First-principles data

Q: What does r2SCAN+rVV10 on r2SCAN geometries give for an additional Ru atom in organosilicate glass (SiCOH) with a 25% fraction of CH₂ bridging groups (electron chemical potential at midgap) (remark: not checked against measurements; the glass is a bond-switching model)?
A: The preferred charge state is 0.00 e.

Task: estimate the PBEsol on r2SCAN geometries result for one Mo interstitial in organosilicate glass (SiCOH) with one CH3 per Si (electron chemical potential at midgap) (remark: not checked against measurements; the glass is a bond-switching model; a higher charge may be more stable).
Answer: preferred charge state 1 e